{"compound": "the aqueous oxidation of the Ge-Ge bond of GeH2(OH)-GeH3 (a cluster model of germanium) by H2O2 with HCl", "system": "3 further explicit waters, etchant at 1 mol/L, its parts already together, multistep oxidation", "method": "ωB97M-V/SMD//B3LYP-D4", "remark": "this method missed its lab check; no saddle was found, so a constrained structure stands in for it", "ΔE‡_el (separated reactants → TS1, Ge-O bond formation) [kJ/mol]": -23.2}
{"compound": "the aqueous cleavage of the Ge-O bond of Ge(OH)F2-OGe(OH)3 (a cluster model of GeO2) by HF2⁻", "system": "3 further explicit waters, etchant at 1 mol/L, associative path", "method": "ωB97M-V/SMD//B3LYP-D4", "remark": "this method missed its lab check; no saddle was found, so a constrained structure stands in for it", "ΔE‡_el (separated reactants → TS1, Ge-O bond formation) [kJ/mol]": -69.4}